PBE gives In4GaP2As3 in Imm2 (under biaxial strain of +1% in the (100) plane) a volume of 27.5 Å^3/atom.

PBE gives HgV2P4O14 in P-1 (under biaxial strain of -1% in the (010) plane) (remark: doubtful) an E(ε) − E(0) of 1.344 meV per atom and an average in-plane stress (tensile positive) of -1.250 GPa.

WC gives SiO2 in P6_222 a calculated E_gap of 5.61 eV. When SiO2 (quartz, P3121) is measured, the band gap is 9.0 eV (approximate).

r2SCAN predicts that SiP2O7 in P63/m has a calculated direct band gap of 7.025 eV.

PET-OMat-S (machine-learned potential) gives PtIrGe in F-43m a volume of 16.4 Å^3/atom.

SCAN predicts that Ca2Hf2SiCl5 in Immm (remark: doubtful: it includes the strain energy of another functional's geometry) has a formation energy from the elements of -1.72 eV per atom.

LDA (VWN) predicts that CoTe2 in P-3m1 (remark: doubtful: it includes the strain energy of another functional's geometry) has a relative energy vs. the Pnnm polymorph of -8.87 meV per atom.

LDA gives Bi3InS3Se3 in R3m (remark: doubtful: it includes the strain energy of another functional's geometry) a formation energy from the elements of -0.48 eV per atom.

PBE+D3(BJ) predicts that Mo4S3Se2Te3 in Pm (under biaxial strain of +1% in the (001) plane) (remark: doubtful) has a CBM effective mass of 0.58 m₀.

r2SCAN predicts that CrMoO6 in Imma (at 4.5 GPa) has a volume of 13.0 Å^3/atom.

MS2 predicts that fluorite HfO2 has a mh* (harmonic average over directions) of 0.704 m₀.

PBE gives Hf2Nb3SiCN3 in Imm2 a DOS near EF (about ±0.2 eV) of 0.498 states/eV per atom.

PBEsol gives beta-HgS in F-43m (on the lattice of CdS) a polycrystalline longitudinal sound velocity of 3.396 km/s, a vt (polycrystal) of 1.371 km/s and an elastic Debye temperature θD of 158.7 K. As measured, unstrained HgS (cinnabar, P3121) has a longitudinal speed of sound of 2.4 km/s and a transverse speed of sound of 1.27 km/s. As measured, unstrained HgS (phase not stated) has a Debye temperature of 152 K (calorimetric, extrapolated to 0 K).

PBE predicts that TiVO4 in Cm has a volume of 11.9 Å^3/atom.

LDA predicts that a free-standing 2D crystal of VTe2 has a magnetization M of 0.17 μB/atom.

MACE-MPA-0 (machine-learned potential) predicts that CuBiSCl2 in Cmcm (-3% uniaxial strain along [010], other dimensions held) (remark: without LO-TO splitting) has a top zone-centre optical mode of 335 cm^-1.